## AuAg (P2$_1$/m, no. 11)
r2SCAN results
speed of sound (shear waves, polycrystal): 1.445 km/s
Debye temperature (elastic): 187.6 K